Simulation summary

According to r2SCAN, B20 RuGe (P2₁3, #198) has a mean phonon frequency of 193 cm-1, a Debye temperature of the mean phonon frequency of 370 K, a widest phonon gap of 0 cm-1, a zero point energy of 35.9 meV/atom and an isochoric specific heat at 298 K of 0.265 J/(g K).
At the r2SCAN level, double perovskite Sr₂CdTeO₆ (remark: without LO-TO splitting) shows a highest zone-center phonon of 711 cm⁻¹.
According to r2SCAN, Sr3La4O9 (R3) has a mean phonon frequency (Sr) of 127 cm-1, a mean phonon frequency (La) of 137 cm-1 and a mean phonon frequency (O) of 303 cm-1.
At the HSE06 with spin–orbit coupling level, electrons in triclinic RbSb₂Se₄ (P1̄, #2) shows a Seebeck coefficient at 900 K (doping 1e+18 per cm³) of -682 μV/K, a Seebeck coefficient at 900 K (doping 1e+19 per cm³) of -485 μV/K, a Seebeck coefficient at 900 K (doping 1e+20 per cm³) of -291 μV/K and a Seebeck coefficient at 900 K (doping 1e+21 per cm³) of -125 μV/K.